Calculated properties

Within r2SCAN+rVV10, a Ti atom (bonded to 4 F, and to O of the surface) of intact adsorbed TiF4 on hydroxylated α-Al2O3(0001) termination with 15.3 μ-OH/nm² (adsorbed at a surface density of 0.73 × 10¹⁴ per cm²) is found to have a shortest bond length Ti-F of 1.77 Å, a longest bond length Ti-F of 1.86 Å, a bond length Ti-O (to the surface) of 1.96 Å and a height above the adsorbate-free surface's top heavy atom of 2.2 Å. Within r2SCAN+rVV10, a Ti atom (bonded to 4 F, and to Rh of the surface) of intact adsorbed TiF4 on bare Rh(111) (coverage 1.01 per nm²) is found to have a shortest bond length Ti-F of 1.76 Å, a longest bond length Ti-F of 1.92 Å, a bond length Ti-Rh (to the surface) of 2.40 Å and a height above the adsorbate-free surface's top heavy atom of 2.2 Å. Within r2SCAN+rVV10, a surface Ti atom (bonded to 2 F and 4 O; 1.7 Å below the surface's top heavy atom; one of 6 alike) of fluorinated anatase TiO2(101), with 5.2 terminal F and 5.2 bridging F per nm² is found to have a shortest bond length Ti-F of 1.74 Å, a longest bond length Ti-F of 1.99 Å, a shortest bond length Ti-O of 1.93 Å and a longest bond length Ti-O of 2.07 Å.